Computed values

Calculations on monoclinic Au₂Ag₂In [#12] with SevenNet-l3i5 (machine-learned potential) yield a lowest optical phonon at the zone centre (negative if imaginary) of 58.27 cm⁻¹.
With r2SCAN, we obtain for monoclinic Li₂PbBr₄ [#12] a lowest optical phonon at the zone centre (negative if imaginary) of 29.77 cm⁻¹, a mean electronic relative permittivity of 3.466 and a long-wavelength refractive index (mean over directions) of 1.862.
Calculations on monoclinic Hg₂Te₂Se₃S [#8] (+1.5% (001) biaxial strain) with HSE06+D3(BJ) yield a lowest optical phonon at the zone centre (negative if imaginary) of -78.45 cm⁻¹.
With r2SCAN+D3(BJ), we obtain for rhombohedral MgIn₂Se₄ (magnesium indium selenide) [#166] a lowest optical phonon at the zone centre (negative if imaginary) of 26.84 cm⁻¹.
With r2SCAN, we obtain for rhombohedral MnPtO₃ [#148] a lowest optical phonon at the zone centre (negative if imaginary) of 146.8 cm⁻¹.
Calculations on Cs2RbTlCl4 [I4/mmm] (+1% uniaxial strain along [001]) with PBEsol+D3(BJ) yield a lowest optical phonon at the zone centre (negative if imaginary) of -25.06 cm⁻¹.
Calculations on rhombohedral Cd₂InBiO₆ [#146] with MACE-MPA-0 (machine-learned potential) yield a lowest optical phonon at the zone centre (negative if imaginary) of 90.23 cm⁻¹.
Calculations on orthorhombic Pb₂HgZnTe₄ [#25] with HSE06 yield a lowest optical phonon at the zone centre (negative if imaginary) of 17.32 cm⁻¹.